DFT results

MnMoF5 (C2/c) | r²SCAN+U and HSE06 | ε_inf: 2.40 | lattice contribution to the static dielectric constant: 6.59 | refractive index: 1.55 | birefringence δ: 0.034 | optical reflectivity at photon energies below Eg: 0.046 | electronic polarisability: 7.72 Å³ per formula unit